DFT results

1. Y2TaNbO8 (P-1), 2 + 2 superlattice: MACE-MPA-0 (machine-learned potential) volume 12.7 Å³ per atom
2. rhombohedral Ni2SeS (No. 160), 2/2 superlattice: r2SCAN volume 14.7 Å³ per atom